Computed values

4H-silicon carbide, Y on the C site (Y_{C}), 4H polytype, C k site, charge state +3, off-site Y resembling an interstitial-vacancy pair, free-carrier scattering neglected, directionally averaged | r2SCAN + T-matrix and Boltzmann transport (remark: this method missed its lab check on dopants that give free carriers; the defect's scattering is probably a little low) | n_defect for a 10% reduction in κL at 300 K 1.1e+18 cm^-3 | n_defect for a 50% reduction in κL at 300 K 2.3e+19 cm^-3